Computed values

Ag2Hg6BiSbO12 (space group R-3) | SevenNet-l3i5+D3(BJ) (machine-learned potential) (remark: doubtful: the cell and its end members may not have kept one structure) | energy of mixing from AgHg3SbO6 and AgHg3BiO6 in the R-3c structure: 0.603 meV/atom